Calculated properties

Calculations on Sn-119 Mossbauer data on ilmenite-type MgSnO3 with r2SCAN yield an isomeric shift of Sn referred to CaSnO3 or SnO2 of 0.21 mm/s, a quadrupole splitting (QS) at the Sn site of -0.37 mm/s, an EFG tensor eigenvalue Vzz for Sn of 4.50 ×10²¹ V/m² and an EFG asymmetry (Sn) of 0.00.